Formula, Case, Method, Remark, Transition level above valence band of Si0.75Ge0.25 (0/-1) [eV], Transition level below conduction band of Si0.75Ge0.25 (0/-1) [eV], Transition level above valence band of amorphous SiO2 (0/-1) [eV], Transition level below conduction band of amorphous SiO2 (0/-1) [eV], Transition level above valence band of amorphous HfO2 (0/-1) [eV], Transition level below conduction band of amorphous HfO2 (0/-1) [eV]
regular Hf atom (as a self-trapping site) near the interface of HfO2/SiO2 on Si0.75Ge0.25(001) strained to Si, "0.7 Å into the amorphous SiO2 from interface 2, the first interface of SiO2 with HfO2, at a site bonded to 5 O", HSE06, one site in one model; one charge is only metastable; this method missed its lab check, 1.43, -0.52, 5.24, 2.23, 4.88, 0.67